DFT results

bare Ru(0001) versus amorphous HfO2 with 6.7 OH per nm², initial uptake of trichloro(cyclopentadienyl)hafnium after the inhibitor (dimethylamino)trimethylsilane (100 Pa; a layer with a one-molecule gap in each cell wherever it stays), precursor at 10 Pa | transition-state theory on r2SCAN+rVV10 (no better than guessing on published processes) (remark: this method missed its lab check on sticking probabilities; first steps on ideal surfaces, not a film's selectivity; one patch of a glass that a learned potential made; this approach missed its lab check on selectivity; uptake on HfO2 is rough; uptake on Ru(0001) may be too high) | log10 of the uptake rate ratio of Ru(0001) to HfO2 at 150 °C 4.9 | log10 of the uptake rate ratio of Ru(0001) to HfO2 at 250 °C 5.1